r²SCAN+rVV10 run on IrScSbTe5 (P4/nmm) finished: calculated E_gap = 0.00 eV
r²SCAN+U run on MoSc3O6 (R-3) finished: incompressibility = 185 GPa
a learned potential, on a structure that the potential relaxed and DFT didn't run on AuMoNbTa (P4/nmm) finished: MLIP-relaxed volume (no DFT relaxation) = 16.90 Å³/atom, MLIP formation energy (MLIP-relaxed structure, no DFT relaxation) = -0.106 eV per atom, MLIP energy above competing phases (MLIP-relaxed structure, no DFT relaxation) = 79 meV atom⁻¹
r²SCAN run on Sr3CoNbN4 (Pnna) finished: density ρ = 5.07 g/cm3, decomposition energy (negative if stable) = 133 meV atom⁻¹, E_coh = 4.89 eV per atom
r²SCAN run on Ta3TiC (Pmn21) finished: net magnetization = 0.00 μ_B/atom
r²SCANh run on MnKTe2 (I-4m2) finished: formation enthalpy = -0.78 eV per atom
r²SCAN+rVV10 run on Sb2SiS5 (P21/c) finished: density ρ = 3.51 g/cm3, decomposition energy (negative if stable) = 1 meV atom⁻¹, E_coh = 3.71 eV per atom
r²SCAN+rVV10 run on AuYPbO5 (P4212), spin-unpolarized finished: volume = 12.6 Å³/atom